{"compound": "CdGe(PO₄)₂", "space_group": "C2/m, no. 12", "method": "r²SCAN shifted to the HSE06 gap", "refractive index at long wavelengths": 1.71, "electronic permittivity": 2.92, "refractive index at 589 nm": 1.72, "birefringence at long wavelengths": 0.044, "birefringence at 589 nm": 0.046, "Abbe number": 68}